{"compound": "B2 ScAl", "space_group": "Pm-3m", "method": "PBEsol", "mean density of states in a window of roughly ±0.2 eV centred on E_F [states/eV per atom]": 0.398, "mean Fermi speed [10⁵ m/s]": 4.522, "G_Hill [GPa]": 44.53, "VRH Young's modulus [GPa]": 113.0, "single-crystal elastic constant C11 [GPa]": 97.86, "single-crystal elastic constant C12 [GPa]": 73.05}